DFT results

caesium auride in Pm-3m, No. 221 was studied in PET-OMAD-S (machine-learned potential), where its vL (polycrystal) equals 1.860 km s⁻¹, its aggregate shear-wave velocity VS equals 1.044 km s⁻¹ and its elastic Debye temperature θD equals 104.8 K. As measured, it has a Debye temperature of 72 K (CsCl type, from Moessbauer data, at 1 bar, Au-197 Moessbauer).
Within DFT (PBEsol), NbVB in P3m1, No. 156 (on the lattice of NbVC) is found to have an ab-plane ρ × λ of 7.506 10⁻¹⁶ Ω m² and a ρλ product along [001] of 14.65 10⁻¹⁶ Ω m².
calcium carbodiimide in R-3m, No. 166 was studied in HSE06@PBE, where its calculated direct band gap equals 5.591 eV.
Within DFT (PBE), NiCuAl in I4mm, No. 107 is found to have a volume per atom of 12 Å3/atom.
aluminium antimonide (+1.5% uniaxial strain along [110]) was studied in DFT (PBE), where its E(ε) − E(0) equals 1.545 meV per atom and its stress along the uniaxial loading direction (positive for tension) equals 1.103 GPa.
Within WC, rock salt zirconium mononitride in Fm-3m, No. 225 (-1.5% biaxial strain in the (001) plane) (remark: without LO-TO splitting) is found to have a highest Γ-point phonon frequency of 545 cm-1.
Within PET-OMAD-S (machine-learned potential), W2RuPt in Pmm2, No. 25 (remark: without LO-TO splitting) is found to have a highest Γ-point phonon frequency of 203 cm-1.
diplatinum silicide in I4/mmm, No. 139 was studied in DFT (r2SCAN), where its minimum optical phonon frequency ω_min at the Γ point (imaginary modes negative) equals 137.2 cm-1.
Within DFT (PBE), antifluorite Na2Se in Fm-3m (+3% biaxial strain in the (001) plane) is found to have an E(ε) − E(0) of 6.102 meV per atom and an avg. in-plane stress (+ = tension) of 1.405 GPa.
Within PBE+D3, ordered K0.5Li0.5Br in P4/mmm, No. 123 is found to have a harmonic average of the effective mass of holes over crystal directions of 1.127 mₑ.
vacancy-ordered double perovskite cesium hexaiodotellurate was studied in DFT (PBEsol), where its volume per atom equals 43 Å3/atom.
AlBNAs in R3m was studied in SCAN, where its electron effective mass m* equals 0.35 mₑ.